First-principles data

| formula | space group | method | heat of formation [eV per atom] |
|---|---|---|---|
| Gd3IrTe2 | P2_1/m, no. 11 | r²SCAN+rVV10 | -1.3 |
| Si16S31 | P1, no. 1 | r²SCAN+rVV10 | -0.7 |
| W8MnAl | Cmmm, no. 65 | r2SCAN | 0.0 |
| BaNd4Os5Si15 | I4, no. 79 | r2SCAN | -0.6 |
| La10Ru7Rh3Si10 | P-4m2, no. 115 | r2SCAN | -0.9 |
| Ba3CaBe4(CN2)2N4 | P4/nbm | r2SCAN | -1.1 |
| strontium boroarsenate (SrBAsO5) | P3_1, no. 144 | r2SCAN | -2.4 |
| Zr7N9 | C2/m | r2SCAN | -1.8 |